Mo substituting for Si (Mo_Si) in wurtzite-derived beryllium silicon nitride (substitution level 1/8) was studied in r²SCAN, where its total magnetic moment per cell equals 2 μ_B.

Within LDA, a neutral Np-site vacancy (V_Np) in NpSbTe (P4/nmm, #129) (supercell size: 24 atoms, reference: pure elements) (remark: doubtful: it includes the strain energy of another functional's geometry) is found to have a ΔEf of 1.3 eV.

ordered Cs0.4Li0.6At (C2/m, #12) was studied in PET-MAD-S 1.6 (machine-learned potential) (remark: doubtful: it relaxed to a cell whose proportions differ from the given one's by over 8%; without LO-TO splitting), where its top zone-centre optical mode equals 286 1/cm.

Within OFR2, Cd3BeS2Te2 (R3m, #160) is found to have an electron effective mass m* of 0.11 mₑ.